DFT results

With r²SCAN, we obtain for CaPd4As2 (P42/mnm) a density of 8.44 g/cm³, a ΔE vs. competing phases of -6 meV/atom, an E_coh of 4.16 eV/atom and a total DOS at the Fermi energy of 0.47 per eV per atom.

Calculations on orthorhombic gallium monoxide (Imm2) with r²SCAN yield a density of 4.65 g/cm³, a ΔE vs. competing phases of 37 meV/atom and an E_coh of 4.57 eV/atom.

Calculations on karelianite (vanadium(III) oxide) with r²SCAN yield a density of 5.02 g/cm³, a ΔE vs. competing phases of -38 meV/atom, an E_coh of 6.23 eV/atom and a total DOS at the Fermi energy of 0.44 per eV per atom. Experiment gives it a density of 4.87 g/cm³ (corundum, given as specific gravity) and a cohesive energy of 6.2 eV per atom (heat of atomization of crystalline solid).

Calculations on Pb2FeMoO6 (C2/m) with r2SCAN+U yield a density of 8.70 g/cm³ and a ΔE vs. competing phases of 58 meV/atom.

With r²SCAN, we obtain for rhombohedral O5Sc2Zn2 (R3m) a density of 4.55 g/cm³, a ΔE vs. competing phases of 106 meV/atom and an E_coh of 5.57 eV/atom.

With r2SCAN+rVV10, we obtain for Sc14Os3Te8 (P4/mnc) a density of 6.23 g/cm³, a ΔE vs. competing phases of -49 meV/atom, an E_coh of 5.26 eV/atom and a total DOS at the Fermi energy of 0.19 per eV per atom.

With r2SCAN+rVV10, we obtain for tetragonal GePaTe (I4/mmm) a density of 9.64 g/cm³, a ΔE vs. competing phases of -80 meV/atom, an E_coh of 5.33 eV/atom and a total DOS at the Fermi energy of 0.86 per eV per atom.

With r²SCAN, we obtain for orthorhombic Lu2S5Sn (Pmmn) a density of 5.21 g/cm³ and an E_coh of 4.94 eV/atom.

With r²SCAN, we obtain for trigonal AgAl3O12Si3Tl2 (P3) a density of 4.75 g/cm³, a ΔE vs. competing phases of 32 meV/atom and an E_coh of 5.77 eV/atom.

Calculations on rhombohedral Al2CoFe4Ti (R3m) with r²SCAN yield a density of 6.43 g/cm³, a ΔE vs. competing phases of 98 meV/atom, an E_coh of 4.64 eV/atom and a total DOS at the Fermi energy of 0.76 per eV per atom.

With r²SCAN, we obtain for triclinic Ga11O48Ti2V11 (P1) a density of 5.17 g/cm³ and a ΔE vs. competing phases of 40 meV/atom.

With GGA-PBEsol, we obtain for trigonal AgB3Re2 (P-3m1) a density of 13.21 g/cm³, a ΔE vs. competing phases of 43 meV/atom and a total DOS at the Fermi energy of 0.27 per eV per atom.

With r²SCAN, we obtain for tetragonal iron germanium sulfide (I-42m) a density of 3.56 g/cm³, a ΔE vs. competing phases of 18 meV/atom and an E_coh of 4.05 eV/atom.

With r2SCAN+U, we obtain for orthorhombic aluminium vanadate (C2221) a density of 1.98 g/cm³ and a ΔE vs. competing phases of 40 meV/atom.

With r2SCAN+rVV10, we obtain for tetragonal BiSb3Zn2 (P41) a density of 6.20 g/cm³ and an E_coh of 2.38 eV/atom.

Calculations on Mg2Sb2Te5 (P-3m1) with rev-vdW-DF2 yield a density of 5.70 g/cm³ and a ΔE vs. competing phases of 12 meV/atom.

Calculations on Sc8N7 (P-3m1) with r²SCAN yield a density of 4.12 g/cm³, a ΔE vs. competing phases of 26 meV/atom, an E_coh of 6.41 eV/atom and a total DOS at the Fermi energy of 0.15 per eV per atom.

Calculations on Ag3SbS3 (P21/c) with r2SCAN+rVV10 yield a density of 6.01 g/cm³, a ΔE vs. competing phases of -12 meV/atom and an E_coh of 3.29 eV/atom. In experiments on it, the density is 5.94 g/cm³ (pyrostilpnite, measured specific gravity).

With r2SCAN+U, we obtain for orthorhombic O6Pb2TiV (Ima2) a density of 7.50 g/cm³, a ΔE vs. competing phases of 84 meV/atom and a total DOS at the Fermi energy of 0.01 per eV per atom.

With r2SCAN+rVV10, we obtain for hexagonal InZn3 (P63/mmc) a density of 7.45 g/cm³, a ΔE vs. competing phases of 125 meV/atom, an E_coh of 1.80 eV/atom and a total DOS at the Fermi energy of 0.31 per eV per atom.

With r2SCAN+rVV10, we obtain for monoclinic Hg2KMo2NbSe4Te2 (C2) a density of 7.40 g/cm³ and an E_coh of 3.74 eV/atom.

With r²SCAN, we obtain for cubic Hf6MgN8 (Fm-3m) a density of 11.33 g/cm³, a ΔE vs. competing phases of 73 meV/atom and a total DOS at the Fermi energy of 0.12 per eV per atom.

Calculations on orthorhombic BaHfSe3 (Pbca) with r2SCAN+rVV10 yield a density of 6.49 g/cm³ and an E_coh of 5.31 eV/atom.

Calculations on orthorhombic Cr2O6SrV (Cmc21) with r2SCAN+U yield a density of 4.28 g/cm³ and a ΔE vs. competing phases of 59 meV/atom.